DFT results

[r2SCAN] HfTi3N4 (Cmmm): total magnetic moment per atom = 0.00 μB/atom
[r2SCAN] tetragonal Zr3Te (I-4, tetragonal): total magnetic moment per atom = 0.00 μB/atom